Computed values

* tetragonal Ti<sub>2</sub>CrPd (space group P4/mmm, #123): r2SCAN meta-GGA average imaginary part of the interband relative permittivity (800–2500 nm) 36
* monoclinic Li<sub>2</sub>PbGeTe<sub>4</sub> (space group Cm, #8): r²SCAN + SOC magnitude of the valence-band spin splitting 13 meV, k-linear spin-splitting coefficient of the valence band 0.30 eV Å, SOC-induced conduction-band spin splitting 280 meV, CB spin-splitting coefficient α 0.58 eV Å